First-principles data

compound; symmetry; method; remark; Si3N4–Ge3N4 mixing energy (Fd-3m endmembers as reference) [meV per atom]
ordered Si2.5Ge0.5N4; R-3m; DFT-PBEsol; -; 39.88
ordered Si0.5Ge2.5N4; R-3m; MS2; doubtful: it includes the strain energy of another functional's geometry; 2.635
gamma-Si2GeN4; -; DFT-PBE; doubtful: it includes the strain energy of another functional's geometry; -50.84
SiGe2N4; Imma; DFT-PBE; doubtful: it includes the strain energy of another functional's geometry; -6.036